Computed values

At the AM05 level, tetragonal Pd2Au (I4/mmm) shows a density of states within about 0.2 eV of the Fermi energy of 1.350 states/eV per atom and an average band velocity magnitude at EF of 3.046 10⁵ m/s.

According to rVV10, trigonal GeBi4Te7 (P-3m1) (biaxial ε∥ = -1%, (0001) plane) has a calculated lowest direct band-gap energy E_dir of 0.447 eV. In experiments on unstrained GeBi4Te7 (P-3m1), the band gap is 0.21 eV (electrical resistivity).

At the LAK level, rhombohedral ZnScAsSe (R3m) shows a mean atomic volume of 26.8 Å³ per atom.

At the r2SCAN level, orthorhombic IrPTe (Pmn2_1) shows a harmonic mean of the directional hole effective masses of 0.271 m_e.

According to optB88-vdW, cubic Cu7Te (Fm-3m) has a mean atomic volume of 13.8 Å³ per atom.

At the WC level, hexagonal TaNbCN (P6_3mc) shows a density of states within about 0.2 eV of the Fermi energy of 0.306 states/eV per atom.

At the r2SCAN level, Al3AsSb2 (I-4m2) (remark: without LO-TO splitting) shows a highest Γ-point phonon frequency of 357 cm⁻¹.

At the r2SCAN level, monoclinic Cd2ZnO3 (Cc) (remark: doubtful: the gap is so narrow that the bands may be inverted) shows an electron effective mass m* of 0.06 m_e.

At the PBEsol level, monoclinic Ga2PAs (P2_1/m) shows an E_form of -0.21 eV atom⁻¹.

According to WC, tetragonal LaAu2Ag2 (I4/mmm) has a density of states within about 0.2 eV of the Fermi energy of 0.419 states/eV per atom.

At the MACE-MPA-0+D3(BJ) (machine-learned potential) level, orthorhombic MgCd2Zn2Se5 (Imm2) shows an E_form of -0.74 eV atom⁻¹.

At the r2SCAN level, monoclinic MgAs4 (P2_1/c) shows a harmonic mean of the directional hole effective masses of 0.312 m_e and a highest phonon frequency at q = 0 for the cell used in the calculation of 286.1 cm⁻¹.